DFT results

* Rb2MnSe2 (space group Ibam), Co atom occupying a Mn lattice site, substitution level 1/6: PBEsol (remark: not the ground state) total spin magnetic moment of the cell 28 μ_B, maximum site-projected spin moment 4.229 μ_B
* AlSeO4F (space group P-1), neutral native F interstitial, 28 atoms per supercell: PBEsol total spin magnetic moment of the cell 1 μ_B, maximum site-projected spin moment 0.506 μ_B
* M-type LuTaO4 (space group C2/c), Re substituting for Lu, 25% Re: optB88-vdW total spin magnetic moment of the cell 2 μ_B, maximum site-projected spin moment 1.658 μ_B
* FrPbF3 (space group R3c), neutral missing Fr atom, 30 atoms per supercell: PBEsol (remark: doubtful: the moment doesn't fit the electron count, so bands are partly filled on this k-mesh) total spin magnetic moment of the cell 0.556 μ_B, maximum site-projected spin moment 0.077 μ_B
* Ba3Cr2S6 (space group R-3c), Cs atom occupying a Ba lattice site, substitution level 1/12: AM05 (remark: not the ground state) total spin magnetic moment of the cell 23 μ_B, maximum site-projected spin moment 2.919 μ_B
* VMoPt14 (space group P4/mmm), neutral Pt vacancy (site 1 of 5), 32-atom cell: r2SCAN (remark: doubtful) total spin magnetic moment of the cell 1.041 μ_B
* In2PAs (space group P3m1), neutral missing P atom (site 3 of 4), 48 atoms per supercell: r2SCAN (remark: doubtful: the moment doesn't fit the electron count, so bands are partly filled on this k-mesh) total spin magnetic moment of the cell 0.875 μ_B, maximum site-projected spin moment 0.075 μ_B
* WMoSeTe3 (space group P3m1), Fe atom occupying a Mo lattice site (site 1 of 2), substitution level 1/6: r²SCAN+rVV10 total spin magnetic moment of the cell 1.994 μ_B, maximum site-projected spin moment 2.352 μ_B